{"formula": "C1 Co2 Fe1 Sn1", "sg": "#123", "xc": "DFT (PBE)", "volume per atom [Å3/atom]": 11}
{"formula": "Ge1 S2", "sg": "#72", "xc": "PBE+D3(BJ)", "theoretical VBM–CBM gap [eV]": 1.7, "measured": "Ge1 S2 (amorphous, glass): optical gap = 3.2 eV (approximate)"}
{"formula": "HfTiWMoSi4", "sg": "Pmm2", "case": "1 + 1 superlattice", "xc": "r2SCAN meta-GGA", "electronic density of states near the Fermi level (within about 0.4 eV) [states/eV per atom]": 0.411}
{"formula": "ordered CsMg₀.₅Cd₀.₅Br₃", "sg": "#164", "case": "m/n superlattice, m = 1, n = 1", "xc": "DFT (PBEsol)", "crystallographic density Dx [g/cm^3]": 4.459, "average nearest-neighbor distance [Å]": 2.909, "unit cell dimension a [Å]": 7.586, "c-axis length [Å]": 6.590, "mean interatomic distance between cadmium and its 6 nearest neighbouring atoms [Å]": 2.752, "mean interatomic distance between magnesium and its 6 nearest neighbouring atoms [Å]": 2.679}
{"formula": "ordered PbS₀.₅Se₀.₅", "sg": "#156", "xc": "DFT (PBE)", "E_f [eV/atom]": -0.5}
{"formula": "Mo1 Te2", "case": "sheet, bilayer, 180° twist, Te on top of Te", "xc": "r²SCAN+rVV10", "electron affinity [eV]": 3.9}
{"formula": "In1 Se1", "case": "sheet, bilayer, one layer rotated by 180°, Se at the hollow site", "xc": "PBE+D3(BJ)", "interlayer binding energy Eb of the two sheets [J/m2]": 0.305}
{"formula": "Co1 O1 Te1 Zn1", "sg": "#156", "xc": "LAK", "electronic density of states near the Fermi level (within about 0.4 eV) [states/eV per atom]": 0.376, "near-EF spin polarization [%]": -64.46, "maximum spin magnetic moment on a single atom [Bohr magnetons]": 2.402}
{"formula": "AgPb", "sg": "P4/nmm", "case": "2 + 2 superlattice", "xc": "EAM (force field)", "volume per atom [Å3/atom]": 24}
{"formula": "Co1 Mn1 Ni3 Pt3", "sg": "#25", "case": "m/n superlattice, m = 1, n = 1", "xc": "DFT (PBE)", "electronic density of states near the Fermi level (within about 0.4 eV) [states/eV per atom]": 1.136, "near-EF spin polarization [%]": -34.07, "maximum spin magnetic moment on a single atom [Bohr magnetons]": 3.455}
{"formula": "ordered Al₀.₅Ga₀.₅P", "sg": "#115", "case": "m/n superlattice, m = 1, n = 1", "xc": "PBEsol+D3(BJ)", "CBM effective mass [m_0]": 0.40}
{"formula": "B2 LiMg", "xc": "DFT (PBEsol)", "volume per atom [Å3/atom]": 20}
{"formula": "Al2 C2 Cr2 Mo1 Nb1", "sg": "#156", "case": "m/n superlattice, m = 1, n = 1", "xc": "r2SCAN meta-GGA", "electronic density of states near the Fermi level (within about 0.4 eV) [states/eV per atom]": 0.591}
{"formula": "ordered Hf₀.₅Zr₀.₅Si₀.₅Ge₀.₅O₄", "sg": "#82", "case": "m/n superlattice, m = 1, n = 1", "xc": "DFT (PBE)", "remark": "doubtful: it includes the strain energy of another functional's geometry", "E_f [eV/atom]": -2.8}
{"formula": "Al1 O4 Sb1", "sg": "#186", "xc": "DFT (PBE)", "volume per atom [Å3/atom]": 24}
{"formula": "Bi1 Sb1 Se3", "case": "sheet", "xc": "HSE06+D3(BJ)", "remark": "doubtful", "electron affinity [eV]": 4.8}